Ti5MnRu4 (space group P4/mmm); r2SCAN; average interband dielectric loss factor ε″ over the 800–2500 nm band: 24